{"compound": "Ru4HgPb", "space_group": "No. 187", "method": "MACE-MPA-0 (machine-learned potential)", "softest optical mode frequency at q = 0 (negative if unstable) [cm⁻¹]": -63.21}
{"compound": "NaCl-type SnSb", "system": "uniaxial ε_[001] = +1%, ε⊥ = 0", "method": "MACE-MPA-0 (machine-learned potential)", "softest optical mode frequency at q = 0 (negative if unstable) [cm⁻¹]": 23.63}
{"compound": "La2CH2", "space_group": "I-4m2", "method": "PET-OMAD-S (machine-learned potential)", "softest optical mode frequency at q = 0 (negative if unstable) [cm⁻¹]": -197.0}
{"compound": "Fe2Co5Ni", "space_group": "No. 123", "method": "PET-OMat-S (machine-learned potential)", "softest optical mode frequency at q = 0 (negative if unstable) [cm⁻¹]": 61.92}